With DFT-r2SCAN, we obtain for hexagonal PaPt2Al [P6_3/mmc, hexagonal] a reflectance (450 nm) of 38 %, a reflectance (550 nm) of 44 %, a reflectance (633 nm) of 49 % and a reflectance (650 nm) of 50 %.
Calculations on orthorhombic Ca2AgSi3 [Fmmm, orthorhombic] with DFT-r2SCAN yield a reflectance (450 nm) of 45 %, a reflectance (550 nm) of 41 %, a reflectance (633 nm) of 40 % and a reflectance (650 nm) of 40 %.
Calculations on orthorhombic V6Mo5Si [Immm, orthorhombic] with DFT-r2SCAN yield a reflectance (450 nm) of 57 %, a reflectance (550 nm) of 59 %, a reflectance (633 nm) of 62 % and a reflectance (650 nm) of 62 %.
With DFT-r2SCAN, we obtain for orthorhombic MgPd2P [Pnma, orthorhombic] a reflectance (450 nm) of 44 %, a reflectance (550 nm) of 47 %, a reflectance (633 nm) of 47 % and a reflectance (650 nm) of 48 %.
With DFT-r2SCAN, we obtain for monoclinic LaIrSi [P2_1/c, monoclinic] a reflectance (450 nm) of 48 %, a reflectance (550 nm) of 47 %, a reflectance (633 nm) of 46 % and a reflectance (650 nm) of 47 %.
Calculations on tetragonal BaMg8Al4 [I4/mmm, tetragonal] with DFT-r2SCAN yield a reflectance (450 nm) of 77 %, a reflectance (550 nm) of 77 %, a reflectance (633 nm) of 77 % and a reflectance (650 nm) of 77 %.
Calculations on monoclinic Sr2Ag6ZnIn [C2/m, monoclinic] with DFT-r2SCAN yield a reflectance (450 nm) of 72 %, a reflectance (550 nm) of 75 %, a reflectance (633 nm) of 72 % and a reflectance (650 nm) of 72 %.
Calculations on cubic NiIrCuGa [F-43m, cubic] with DFT-r2SCAN yield a reflectance (450 nm) of 54 %, a reflectance (550 nm) of 52 %, a reflectance (633 nm) of 57 % and a reflectance (650 nm) of 58 %.
Calculations on Ba4Pt3Ge [Pmm2] with DFT-r2SCAN yield a reflectance (450 nm) of 41 %, a reflectance (550 nm) of 42 %, a reflectance (633 nm) of 40 % and a reflectance (650 nm) of 41 %.
Calculations on orthorhombic Mn5Co3 [Cmmm, orthorhombic] with DFT-r2SCAN yield a reflectance (450 nm) of 53 %, a reflectance (550 nm) of 51 %, a reflectance (633 nm) of 55 % and a reflectance (650 nm) of 57 %.
With DFT-r2SCAN, we obtain for tetragonal Rh2Zn2Ge [P4/mbm, tetragonal] a reflectance (450 nm) of 44 %, a reflectance (550 nm) of 45 %, a reflectance (633 nm) of 50 % and a reflectance (650 nm) of 51 %.
Calculations on monoclinic Ba2AuZn2 [C2/m, monoclinic] with DFT-r2SCAN yield a reflectance (450 nm) of 46 %, a reflectance (550 nm) of 59 %, a reflectance (633 nm) of 68 % and a reflectance (650 nm) of 68 %.
Calculations on orthorhombic Ca3GaSi3 [Imm2, orthorhombic] with DFT-r2SCAN yield a reflectance (450 nm) of 43 %, a reflectance (550 nm) of 36 %, a reflectance (633 nm) of 30 % and a reflectance (650 nm) of 29 %.
Calculations on tetragonal HfRhPtGa [I-4m2, tetragonal] with DFT-r2SCAN yield a reflectance (450 nm) of 52 %, a reflectance (550 nm) of 55 %, a reflectance (633 nm) of 55 % and a reflectance (650 nm) of 54 %.
With DFT-r2SCAN, we obtain for tetragonal Ca2IrPdN [P4/mmm, tetragonal] a reflectance (450 nm) of 56 %, a reflectance (550 nm) of 57 %, a reflectance (633 nm) of 58 % and a reflectance (650 nm) of 59 %.
With DFT-r2SCAN, we obtain for cubic V6IrPt [Pm-3, cubic] a reflectance (450 nm) of 64 %, a reflectance (550 nm) of 67 %, a reflectance (633 nm) of 68 % and a reflectance (650 nm) of 68 %.
Calculations on cubic SiAs2 with DFT-r2SCAN yield a reflectance (450 nm) of 54 %, a reflectance (550 nm) of 49 %, a reflectance (633 nm) of 50 % and a reflectance (650 nm) of 49 %.
With DFT-r2SCAN, we obtain for tetragonal Hf4RuCu [P4/mmm, tetragonal] a reflectance (450 nm) of 51 %, a reflectance (550 nm) of 49 %, a reflectance (633 nm) of 53 % and a reflectance (650 nm) of 54 %.
With DFT-r2SCAN, we obtain for orthorhombic Ba3In2Sn9 [Immm, orthorhombic] a reflectance (450 nm) of 61 %, a reflectance (550 nm) of 63 %, a reflectance (633 nm) of 67 % and a reflectance (650 nm) of 67 %.
With DFT-r2SCAN, we obtain for tetragonal YPd4Si2 [P4_2/mnm, tetragonal] a reflectance (450 nm) of 48 %, a reflectance (550 nm) of 54 %, a reflectance (633 nm) of 60 % and a reflectance (650 nm) of 62 %.
Calculations on monoclinic Pd8AuP2 [C2/m, monoclinic] with DFT-r2SCAN yield a reflectance (450 nm) of 52 %, a reflectance (550 nm) of 55 %, a reflectance (633 nm) of 57 % and a reflectance (650 nm) of 57 %.
With r2SCAN+rVV10, we obtain for triclinic Ag2Te2Se3 [P-1, triclinic] a reflectance (450 nm) of 56 %, a reflectance (550 nm) of 55 %, a reflectance (633 nm) of 55 % and a reflectance (650 nm) of 55 %.
Calculations on Ti2ZnGe3 [Amm2] with DFT-r2SCAN yield a reflectance (450 nm) of 50 %, a reflectance (550 nm) of 53 %, a reflectance (633 nm) of 53 % and a reflectance (650 nm) of 53 %.
With DFT-r2SCAN, we obtain for orthorhombic La5Co2In [Immm, orthorhombic] a reflectance (450 nm) of 57 %, a reflectance (550 nm) of 59 %, a reflectance (633 nm) of 59 % and a reflectance (650 nm) of 59 %.
Calculations on Sr4Pd2Ga3 [C2/m] with DFT-r2SCAN yield a reflectance (450 nm) of 46 %, a reflectance (550 nm) of 61 %, a reflectance (633 nm) of 63 % and a reflectance (650 nm) of 64 %.
Calculations on tetragonal La4TiN5 [I4, tetragonal] with DFT-r2SCAN yield a reflectance (450 nm) of 27 %, a reflectance (550 nm) of 24 %, a reflectance (633 nm) of 22 % and a reflectance (650 nm) of 22 %.
Calculations on monoclinic La2Ni2Ru [C2/c, monoclinic] with DFT-r2SCAN yield a reflectance (450 nm) of 55 %, a reflectance (550 nm) of 57 %, a reflectance (633 nm) of 58 % and a reflectance (650 nm) of 58 %.
Calculations on Ca2CoGa4Ge2 [I4/mmm] with DFT-r2SCAN yield a reflectance (450 nm) of 44 %, a reflectance (550 nm) of 51 %, a reflectance (633 nm) of 52 % and a reflectance (650 nm) of 51 %.
Calculations on La2PdAgAs2O2 [P-4m2] with DFT-r2SCAN yield a reflectance (450 nm) of 34 %, a reflectance (550 nm) of 30 %, a reflectance (633 nm) of 21 % and a reflectance (650 nm) of 19 %.
With DFT-r2SCAN, we obtain for hexagonal Ag5Al [P-62m, hexagonal] a reflectance (450 nm) of 79 %, a reflectance (550 nm) of 82 %, a reflectance (633 nm) of 87 % and a reflectance (650 nm) of 88 %.
With DFT-r2SCAN, we obtain for monoclinic La2Ru2Zn2C [C2/m, monoclinic] a reflectance (450 nm) of 53 %, a reflectance (550 nm) of 53 %, a reflectance (633 nm) of 53 % and a reflectance (650 nm) of 53 %.
With r2SCAN+rVV10, we obtain for rhombohedral AgBi2TeS3 [R-3m, rhombohedral] a reflectance (450 nm) of 42 %, a reflectance (550 nm) of 39 %, a reflectance (633 nm) of 34 % and a reflectance (650 nm) of 33 %.